DFT results

## Zr2N2ClBr [R3m, no. 160], 2D form, thickness of 2 layers
DFT (LDA) results
cleavage energy: 0.16 J/m²

## bismuth telluride chloride [P6_3mc, no. 186], 2D form, 1L
HSE06@PBE results
remark: doubtful
electron affinity: 4.78 eV

## Zr6CN5 [C2/m, no. 12]
optB86b-vdW results
density of states within about 0.4 eV of the Fermi level: 0.300 states/eV per atom

## CoAgAl2 [P4/mmm, no. 123], (110) facet, 6.0-Å-thick slab
DFT (LDA) results
remark: doubtful: it includes the strain energy of another functional's geometry
surface energy: 1.77 J/m²

## 2H-tin(IV) sulfide [P-3m1, no. 164], 2D form, 1L
DFT (LDA) results
electron affinity: 5.54 eV
measured: SnS2 (P-3m1): electron affinity = 4.16 eV (single crystal, 300 K, slight surface contamination, possible band bending, XPS and IPES)

## SrCaPCl [P4/mmm, no. 123], (110) facet, 6.1-Å-thick slab
revPBE+D3(BJ) results
remark: doubtful: it includes the strain energy of another functional's geometry
surface energy: 0.54 J/m²

## MgZnSi2N4 [P2_1, no. 4], neutral V_N (site 4 of 4), 32-atom supercell, elemental reference states
MACE-MPA-0 (machine-learned potential) results
formation energy: 4.66 eV

## NaCl-type barium selenide, (110) facet, 14.1-Å-thick slab
DFT-PBE results
surface energy: 0.59 J/m²

## HfWO4 [Cmmm], (010) surface, 3.5 Å film
DFT (r2SCAN) results
remark: doubtful: it includes the strain energy of another functional's geometry
surface energy: 1.31 J/m²

## Bi3SbS3Te3 [Pm, no. 6], 2D form, 1L
PBE+D3(BJ) results
cleavage energy: 0.40 J/m²

## Cr2Tl [I4/mmm, no. 139], (100) facet, 7.6-Å-thick slab
vdW-DF-cx results
remark: doubtful
density of states within about 0.2 eV of the Fermi level: 0.847 states/eV per atom

## W3Au5 [Im-3m, no. 229]
DFT-PBE results
density: 18.56 g/cm³
mean distance to the nearest neighbour: 2.815 Å
lattice constant a: 6.502 Å
mean distance from W to its 8 nearest neighbours: 2.815 Å
mean distance from Au to its 8 nearest neighbours: 2.815 Å

## nickel [Fm-3m, no. 225], (001) facet, 8.7-Å-thick slab
SevenNet-l3i5 (machine-learned potential) results
surface energy: 2.25 J/m²
measured: Ni (Fm-3m): mean surface energy = 1.73 J/m²

## ordered GaSb0.75P0.25 [P-43m, no. 215]
DFT-PBEsol results
volume: 26.2 Å³ per atom

## marcasite-type copper diselenide, (100) facet, 12.7-Å-thick slab
DFT-PBEsol results
density of states within about 0.2 eV of the Fermi level: 0.514 states/eV per atom

## LiFeF4 [Cmmm]
DFT-PBE results
remark: not the ground state; without LO-TO splitting
highest zone-center phonon: 514 cm⁻¹